First-principles data

r2SCAN on r2SCAN+rVV10 geometries predicts that a C atom (bonded to 3 H and C) of intact adsorbed HNEtMe on adsorbate-free CoSi2(111) cut to expose an intact Si-Co-Si sandwich layer (coverage 0.91 per nm²) has a C Bader charge (ground state) of 0.06 e.
r2SCAN on r2SCAN+rVV10 geometries predicts that a C atom (bonded to H, N and C; one of 2 alike) of intact adsorbed pyridine on clean (111) surface of Cu2O (coverage 0.81 per nm²) (remark: another termination may be more stable; the surface is metastable, as it has a lower form; includes a rearrangement of the slab) has a C Bader charge (ground state) of 0.45 e and a full span of initial-state C 1s XPS shifts within the set of like atoms (highest − lowest) of 0.07 eV.
r2SCAN on r2SCAN+rVV10 geometries predicts that a C atom (in a molecule with no bond to the surface; bonded to 2 O and C) of intact adsorbed CF3COOH on dimerized Si(100) (2×1) fully covered by OH/H pairs, one per dimer, with the OH groups in line along one side of the row (coverage 0.85 per nm²) (remark: the surface is metastable, as it has a lower form; at best metastable, as a reacted form is lower; less sure, as electrons probably drifted into a level that the hole pulls down; a charge-transfer final state, so the main line may lie higher) has a final-state partial charge on C from Bader analysis, including the charge of the core hole of 0.49 e and a core-hole-induced increase in the adsorbate's Bader electron count (overestimates CT) of 0.61.
r2SCAN on r2SCAN+rVV10 geometries gives a C atom (in a molecule with no bond to the surface; bonded to 4 C; C-C 1.51 to 1.54 Å) of intact adsorbed 2,2,6,6-tetramethyl-3,5-heptanedione (enol) on hydroxylated α-Al2O3(0001) slab carrying 15.3 bridging OH groups per square nanometer of surface (coverage 0.73 per nm²) a C Bader charge (ground state) of 0.12 e, a final-state partial charge on C from Bader analysis, including the charge of the core hole of -1.00 e and a core-hole-induced increase in the adsorbate's Bader electron count (overestimates CT) of 0.06.
r2SCAN on r2SCAN+rVV10 geometries gives a C atom (bonded to 3 H and N; one of 8 alike) of intact adsorbed Ti(NMe2)4 on bare W(110) (coverage 0.88 per nm²) (remark: at best metastable, as a reacted form is lower) a C Bader charge (ground state) of 0.46 e and a full span of initial-state C 1s XPS shifts within the set of like atoms (highest − lowest) of 0.52 eV.
r2SCAN on r2SCAN+rVV10 geometries predicts that a C atom (in C6H16NSi; bonded to 3 H and C; C-C 1.53 Å) of reacted SiH3(NiPr2) (split into C6H16NSi (on Al and N) and H (on Al)) on bare AlN(10-10) (coverage 1.08 per nm²) (remark: other products may be lower) has a C Bader charge (ground state) of 0.00 e, a final-state partial charge on C from Bader analysis, including the charge of the core hole of -1.11 e and a core-hole-induced increase in the adsorbate's Bader electron count (overestimates CT) of 0.14.
r2SCAN on r2SCAN+rVV10 geometries predicts that a C atom (in C2H6In; bonded to 3 H and In; one of 2 alike) of the adsorbed product of the step InMe3 → InMe2* + Me* on bare (0001)-oriented cobalt surface (coverage 1.19 per nm²) (remark: the product may have lower forms) has a C Bader charge (ground state) of -0.37 e, a final-state partial charge on C from Bader analysis, including the charge of the core hole of -1.22 e, a core-hole-induced increase in the adsorbate's Bader electron count (overestimates CT) of 0.64 and a full span of initial-state C 1s XPS shifts within the set of like atoms (highest − lowest) of 0.07 eV.
r2SCAN on r2SCAN+rVV10 geometries gives a C atom (bonded to H and 2 C, and to Si of the surface; C-C 1.48 Å, C-surface Si 1.91 Å) of adsorbed MgCp2 (with a ligand detached from its metal) on adsorbate-free β-Si3N4(0001) (coverage 0.67 per nm²) (remark: the surface is metastable, as it has a lower form; partly dissociated, with a bond stretched by over 18%; at best metastable, as a reacted form is lower) a C Bader charge (ground state) of -0.67 e, a final-state partial charge on C from Bader analysis, including the charge of the core hole of -1.42 e and a core-hole-induced increase in the adsorbate's Bader electron count (overestimates CT) of 0.23.